Computed values

Calculations on S_Br in vacancy-ordered double perovskite potassium hexabromoplatinate (1 out of 24) with DFT-PBE (remark: doubtful: it includes the strain energy of another functional's geometry) yield a substitution energy of 1.9 eV.
Calculations on W_Zr in B4TaZr (space group P6/mmm, hexagonal) (1 out of 4) with DFT-PBE (remark: doubtful: it includes the strain energy of another functional's geometry) yield a substitution energy of 2.9 eV.
With DFT-PBEsol, we obtain for Ga_Sn in PbSSeSn (space group R3m, rhombohedral) (1 out of 7) (remark: doubtful: it includes the strain energy of another functional's geometry) a substitution energy of 0.2 eV.
With DFT-PBE, we obtain for Sb_Mn in MnSc2Se4 (space group I41/amd, tetragonal) (1 out of 4) a substitution energy of 1.8 eV.
Calculations on Ga substituting for Ge in GeSiO4 (space group I-4) (1 in 5) with DFT-PBEsol yield a substitution energy of 2.3 eV.
With r2SCAN+D3(BJ)+SOC, we obtain for Hg_Ga (site 1 of 4) in Al4As3Ga4Sb5 (space group P1, triclinic) (1 out of 8) (remark: doubtful: it includes the strain energy of another functional's geometry) a substitution energy of 0.9 eV.
With PBE+D3, we obtain for Pb substituting for Al in AlBN2 (space group P-4m2) (1 in 8) (remark: doubtful: it includes the strain energy of another functional's geometry) a substitution energy of 9.1 eV.
Calculations on Al substituting for Ga in BaGa2H2 (space group P-3m1) (1 in 12) with DFT-r2SCAN yield a substitution energy of 0.3 eV.
Calculations on In_Ga (site 2 of 5) in AlAs6Ga5 (space group P3m1, trigonal) (1 out of 15) with DFT-PBEsol yield a substitution energy of 0.3 eV.
With optB88-vdW, we obtain for Bi substituting for Mo (site 2 of 2) in NbMo3Se8 (space group Imm2) (1 in 6) (remark: doubtful: it includes the strain energy of another functional's geometry) a substitution energy of 3.9 eV.
With vdW-DF-cx, we obtain for W_Zr in CHfNZr (space group R3m, rhombohedral) (1 out of 7) (remark: doubtful: it includes the strain energy of another functional's geometry) a substitution energy of 2.9 eV.
With DFT-PBEsol, we obtain for Fe_Ni (7-fold site) in CaNi4PbSi2 (space group P-6m2, hexagonal) (1 out of 16) a substitution energy of 0.9 eV.